Task: estimate the DFT-r2SCAN result for the carbon interstitial (Cᵢ) in YAl₃N₄ [Cm] (ordered alloy) (remark: the spin is unsure; a lower state may be missing).
Answer: local magnetic moment on the C atom in charge state +1, within its PAW sphere 0.12 μB, local magnetic moment on the C atom in charge state 0, within its PAW sphere 0.33 μB and local magnetic moment on the C atom in charge state -1, within its PAW sphere 0.12 μB